[r²SCAN molecular dynamics] bare Ru(0001), one impact of a neutral 5 eV O atom, incident along the normal, on a line that passes 0.77 Å from Ru at the top and 1.30 Å from Ru 2.0 Å below the top, slab at 0 K, at the moment of the greatest force on the projectile (remark: one trajectory, not a mean): total force on the impinging particle = 41.2 eV/Å, distance r from the incident particle to the nearest Ru atom = 1.36 Å, instantaneous penetration depth of the projectile from the topmost host atom (negative above it) = -1.11 Å
[r²SCAN molecular dynamics] amorphous SiO2 (1.4 free OH nm⁻²), one impact of a neutral 50 eV Ar atom, incident along the normal, aimed at a point 0.1 Å from the highest Si atom, on a line that passes 1.28 Å from O at the top and 1.96 Å from H 0.1 Å above the top, slab at 0 K, at the moment of the greatest force on the projectile (remark: one trajectory, not a mean; a learned potential made the glass): total force on the impinging particle = 76.0 eV/Å, distance r from the incident particle to the nearest Si atom = 1.39 Å, kinetic energy of the projectile = 12.27 eV
[r²SCAN molecular dynamics] freely suspended single-layer graphene, one impact of a neutral 50 eV Ar atom, polar angle of incidence 55°, impact parameters of 1.92 Å and 1.27 Å with respect to two first-layer C atoms, surface temperature 0 K, evaluated when the force on the projectile peaks (remark: one trajectory, not a mean): total force on the impinging particle = 21.2 eV/Å, distance r from the incident particle to the nearest C atom = 1.69 Å, instantaneous penetration depth of the projectile from the topmost host atom (negative above it) = -1.34 Å, kinetic energy of the projectile = 35.09 eV
[r²SCAN molecular dynamics] bare a-InGaZnO4 surface, one impact of a neutral 5 eV Cl atom, normal incidence, aimed 0.1 Å from the highest In atom, on a line passing 1.69 Å from O at the top and 0.10 Å from In 1.2 Å below the top, slab at 0 K, at the moment of greatest force on the projectile (remark: one trajectory, not a mean; a learned potential made the glass): total force on the impinging particle = 18.1 eV/Å, distance r from the incident particle to the nearest In atom = 1.88 Å, instantaneous penetration depth of the projectile from the topmost host atom (negative above it) = -0.66 Å, kinetic energy of the projectile = 0.31 eV